Calculated properties

crystal, space group, theory, remark, top zone-centre optical mode [cm-1]
Rb3TaO4, Cm, r2SCAN+rVV10, without LO-TO splitting, 854
CsGeIBr2, Amm2, r2SCAN+rVV10, without LO-TO splitting, 171
Li2Mg5Ge2Te8, P-3m1, r2SCAN+rVV10, without LO-TO splitting, 353
K4Po3, R-3m, r2SCAN+rVV10, without LO-TO splitting, 123